polar orthorhombic (Pca21) Hf0.5Zr0.5O2 with Sc on 3.12% of the cation sites and H on 1.56% of the anion sites, stress-free, one quasi-random Zr16Hf15ScO63H cell; DFT-HSE06 (remark: not checked against measurements); unit-cell parameter a 5.251 angstrom; lattice parameter b 5.044 angstrom; lattice parameter c 5.074 angstrom